We ran DFT-PBEsol on ordered Ti0.5Zr0.5B [Amm2] and found that its volume is 11.9 Å³/atom.
When FeRhCoSi [F-43m] (+2% uniaxial strain along [001], other dimensions held) is calculated with SCAN+rVV10, the net moment is 1.39 μB/atom.
We ran PBEsol+D3(BJ) on BaSrHgP2 [Cmc21] and found that its calculated smallest direct gap is 0.525 eV.
We ran r²SCAN+D3(BJ)-ATM on Ca2ThS4 [Cmmm] (under uniaxial strain of -4.5% in the [001] direction, other dimensions fixed) and found that its calculated smallest direct gap is 2.844 eV.